1. K₃Ca₂F₇ in I4/mmm: PBEsol electron effective mass 0.57 m₀
2. Cu2MnHfS4 in Fmm2: HISS electron effective mass 0.92 m₀
3. WMoAs₂Br₂ in P3m1, (0001) biaxial strain, ε = +1%: r²SCAN+D3(BJ) electron effective mass 0.55 m₀
4. C₃H₃N₇S₃ in P1̄, at 1.5 GPa: rVV10 (remark: doubtful) electron effective mass 0.99 m₀
5. Li₂InGaSe₄ in I4̄2m: SOGGA electron effective mass 0.12 m₀
6. MgZnSe₂ in P3m1, uniaxially strained by +4.5% along [0001]: vdW-DF-C09 electron effective mass 0.13 m₀
7. C5H5ClIAs in P21/m, at 1 GPa: HSE06+D3(BJ) (remark: doubtful) electron effective mass 1.49 m₀
8. MgCu2GeSe4 in I-42m: N12 electron effective mass 0.07 m₀
9. CdBi₂S₄ in R3̄m, uniaxially strained by -1.5% along [11̄00]: rev-vdW-DF2 electron effective mass 0.20 m₀
10. CaMgPH in R-3m, +2% biaxial strain in the (0001) plane: PBEsol electron effective mass 0.47 m₀
11. Mg3HgZnSe5 in R3m: PBEsol electron effective mass 0.10 m₀
12. Mg₄SnO₅ in I4: vdW-DF-cx electron effective mass 0.72 m₀
13. KYHfTiO₆ in F4̄3m, at 8 GPa: mBJ electron effective mass 0.62 m₀
14. Cs₂ZnGeSe₄ in P4/nbm: r2SCAN electron effective mass 0.55 m₀
15. Ba₂ZnO₃ in P3̄m1: WC electron effective mass 0.35 m₀
16. SrCu2O2 in I41/amd: PBEsol electron effective mass 0.30 m₀
17. LiFeBr₂I₂ in C2, (001) biaxial strain, ε = -1.5%: r2SCAN electron effective mass 4.53 m₀
18. Ag2HfSe3 in C2/m, at 2 GPa: PBEsol (remark: doubtful) electron effective mass 1.78 m₀
19. BaSr₂CaSn₂Ti₂O₁₂ in R3m: PBEsol electron effective mass 1.28 m₀
20. C6H8As2O4S in P21/m: rVV10 (remark: doubtful: two programs disagree under rVV10) electron effective mass 3.02 m₀
21. oxammite (C₂H₁₀N₂O₅), at 2 GPa: TASK electron effective mass 2.15 m₀
22. CTe2 in Pbcn, +0.8% biaxial strain in the (001) plane: HSE06+D3 (remark: doubtful) electron effective mass 0.76 m₀
23. Mo₄Se₃Te₅ in Cm: r²SCAN+rVV10 electron effective mass 0.64 m₀
24. LiAg2TaSe4 in P-42m: MS-B86bl electron effective mass 1.17 m₀